[r2SCAN+rVV10] Na8I3Br4 (C2/m): net magnetization = 0.023 T, spin polarization of the density of states at the Fermi level = 45 %